Sr$_6$MgAg (100) (#139) (film 11.4 angstroms in thickness) was studied in r²SCAN, where its surface energy per unit area equals 0.4 J/m².
Y$_2$HfGa$_2$ (100) (#127) (film 18.2 angstroms in thickness) was studied in HSE12s (remark: doubtful: it includes the strain energy of another functional's geometry), where its surface energy per unit area equals 1.8 J/m².
ordered Hg$_{0.4}$Zn$_{0.6}$S (010) (#44) (film 9.9 angstroms in thickness) was studied in r2SCAN+SOC (remark: doubtful: it includes the strain energy of another functional's geometry), where its surface energy per unit area equals 0.3 J/m².
Within GGA-PBEsol, double perovskite Ca$_2$ScOsO$_6$ (010) (film 11.2 angstroms in thickness) (remark: not the ground state) is found to have a surface energy per unit area of 1.5 J/m².
Within SOGGA, CdZn$_4$Se$_4$Te (11$\bar{2}$0) (#160) (film 6.1 angstroms in thickness) (remark: doubtful: it includes the strain energy of another functional's geometry) is found to have a surface energy per unit area of 0.3 J/m².
Ni$_2$AlP (010) (#14) (film 13.6 angstroms in thickness) was studied in LDA (remark: doubtful: it includes the strain energy of another functional's geometry), where its surface energy per unit area equals 1.9 J/m².
Within SCAN, InGaAlAs$_3$ (11$\bar{2}$0) (#156) (film 10.3 angstroms in thickness) (remark: doubtful: it includes the strain energy of another functional's geometry) is found to have a surface energy per unit area of 0.7 J/m².
BaPt$_2$As$_2$ (100) (#139) (film 8.9 angstroms in thickness) was studied in r²SCAN, where its surface energy per unit area equals 0.8 J/m².
Within rVV10+SOC, MgNbCo$_2$ (110) (#225) (film 4.2 angstroms in thickness) (remark: doubtful: it includes the strain energy of another functional's geometry) is found to have a surface energy per unit area of 1.9 J/m².
Within GGA-PBEsol, ScZnIn$_2$ (001) (#63) (film 9.9 angstroms in thickness) is found to have a surface energy per unit area of 0.9 J/m².
AgZnGaTe$_3$ (010) (#8) (film 10.8 angstroms in thickness) was studied in GGA-PBEsol, where its surface energy per unit area equals 0.3 J/m².
Within PET-OMat-S (machine-learned potential), Rb$_2$O (11$\bar{2}$0) (#166) (film 8.3 angstroms in thickness) is found to have a surface energy per unit area of 0.2 J/m².
Within GGA-PBEsol, V$_9$Ir (110) (#12) (film 7.9 angstroms in thickness) is found to have a surface energy per unit area of 3.1 J/m².
Within SG4, La$_2$PtGa (010) (#11) (film 13.0 angstroms in thickness) (remark: doubtful: it includes the strain energy of another functional's geometry) is found to have a surface energy per unit area of 1.0 J/m².
TaSn$_2$ (0001) (#181) (film 12.3 angstroms in thickness) was studied in HSEsol+SOC (remark: doubtful: it includes the strain energy of another functional's geometry), where its surface energy per unit area equals 1.5 J/m².
Ni$_2$AuSn$_2$ (11$\bar{2}$0) (#156) (film 6.4 angstroms in thickness) was studied in HSE (remark: doubtful: it includes the strain energy of another functional's geometry), where its surface energy per unit area equals 1.1 J/m².
Within SevenNet-0 (machine-learned potential), Pt$_4$Ni$_5$ (100) (#139) (film 15.6 angstroms in thickness) is found to have a surface energy per unit area of 2.0 J/m².
Within PET-OMAD-S (machine-learned potential), Sr$_2$SbBr (001) (#141) (film 10.0 angstroms in thickness) is found to have a surface energy per unit area of 0.3 J/m².
Within r2SCAN+D3(BJ), ZrV$_4$Ru$_5$ (110) (#123) (film 4.2 angstroms in thickness) is found to have a surface energy per unit area of 2.8 J/m².
Within HSE, Ir$_5$CoAl$_4$ (110) (#123) (film 8.4 angstroms in thickness) (remark: doubtful: it includes the strain energy of another functional's geometry) is found to have a surface energy per unit area of 2.5 J/m².
Within r²SCAN, the (111) surface of VCr (Fd-3m) (6.6 Å film) is found to have a surface energy per unit area of 3.5 J/m².
Within PBEsol+SOC, Fe$_2$Co$_2$Al (0001) (#166) (film 4.1 angstroms in thickness) is found to have a surface energy per unit area of 2.9 J/m².
Within HISS, ZrCu$_3$ (0001) (#194) (film 4.2 angstroms in thickness) (remark: doubtful: it includes the strain energy of another functional's geometry) is found to have a surface energy per unit area of 1.7 J/m².
Within r2SCAN+SOC, Pt$_6$Ag$_5$ (100) (#12) (film 14.7 angstroms in thickness) (remark: doubtful: it includes the strain energy of another functional's geometry) is found to have a surface energy per unit area of 1.8 J/m².
Within r²SCAN, the (110) surface of YPd2Ga (Pnma) (7.6 Å film) is found to have a surface energy per unit area of 1.3 J/m².
Pt$_2$Ag (10$\bar{1}$1) (#164) (film 13.6 angstroms in thickness) was studied in GGA-PBEsol, where its surface energy per unit area equals 1.9 J/m².
The (10-10) surface of Pt5Ni (P-62m) (4.1 Å film) was studied in MEAM (force field), where its surface energy per unit area equals 2.2 J/m².
Rh$_4$Ni (101) (#139) (film 7.9 angstroms in thickness) was studied in GGA-PBEsol, where its surface energy per unit area equals 2.8 J/m².
Within r²SCAN, Y$_2$PTe (11$\bar{2}$0) (#194) (film 8.1 angstroms in thickness) is found to have a surface energy per unit area of 1.2 J/m².
Within HISS+SOC, WPd$_4$ (001) (#87) (film 3.8 angstroms in thickness) (remark: doubtful: it includes the strain energy of another functional's geometry) is found to have a surface energy per unit area of 1.9 J/m².
Ti$_6$In$_2$N (111) (#225) (film 9.5 angstroms in thickness) was studied in r²SCAN, where its surface energy per unit area equals 1.8 J/m².
Cs$_2$Cd$_2$OSe$_2$ (010) (#12) (film 6.5 angstroms in thickness) was studied in HSE, where its surface energy per unit area equals 0.3 J/m².